Crystal & Space group & Case & Theory & Remark & Result \\
\hline
beta-Si3N4 & P63/m & Pt on Si's site, in the growth that favours it most, with chemical potentials relative to the elements of -0.35 eV for Pt and -1.6 eV for Si & r2SCAN with HSE06 band edges & not checked against measurements & ΔE_f(q = +2) with the Fermi energy at the VBM 6.34 eV; ΔE_f(q = +1) with the Fermi energy at the VBM 6.55 eV; ΔE_f(q = 0) with the Fermi energy at the VBM 7.72 eV; ΔE_f(q = -1) with the Fermi energy at the VBM 10.00 eV; ΔE_f(q = -2) with the Fermi energy at the VBM 13.40 eV; formation energy (E_F = E_g/2) 7.12 eV \\
diamond cubic Si & - & substitutional Cu, dopant-favourable growth limit, (Δμ_Cu, Δμ_Si) = (-0.1, 0) eV with respect to the elements & r2SCAN with HSE06 band edges & not checked against measurements & ΔE_f(q = 0) with the Fermi energy at the VBM 2.75 eV; ΔE_f(q = -1) with the Fermi energy at the VBM 3.10 eV; ΔE_f(q = -2) with the Fermi energy at the VBM 4.17 eV; formation energy (E_F = E_g/2) 2.53 eV \\